PBEsol run on Cu₃NbLi₄O₈ in No. 12, (001) in-plane biaxial strain of +1.5% finished: longest O–neighbour distance in the first coordination sphere = 2.188 Å, strain along the (001) plane normal = -0.849 %
revPBE run on Ti₃Zr₂ in No. 166 (remark: doubtful: it includes the strain energy of another functional's geometry) finished: heat of formation = 0.17 eV per atom
PBEsol run on ZrTa₄N₅ in No. 187, at the lattice parameters of Ta₄NbN₅ finished: density of states within about 0.2 eV of the Fermi energy = 0.209 states/eV per atom
PBE run on Ge3ZrSn2O9 in P-3m1 (remark: without LO-TO splitting) finished: highest Γ-point phonon frequency = 863 cm-1
PBEsol run on NiAg3In8 in C2, -0.5% uniaxial strain along [001] (remark: doubtful) finished: density of states within about 0.4 eV of the Fermi energy = 0.371 states/eV per atom
PBEsol run on Sc2In3AlN6 in Amm2, -3% uniaxial strain along [010] finished: CBM effective mass = 0.19 mₑ
MACE-MPA-0 (machine-learned potential) run on BiPb₂ScO₆ in No. 225 (remark: without LO-TO splitting) finished: highest Γ-point phonon frequency = 744 cm-1
rVV10 run on AuSb₂GaTe₅ in No. 164, [0001]–[11̄00] shear strain: +4.5% finished: nearest-neighbor distance averaged over all atoms = 2.985 Å, shortest Te–neighbor distance in the first coordination shell = 2.898 Å, longest Te–neighbour distance in the first coordination sphere = 3.233 Å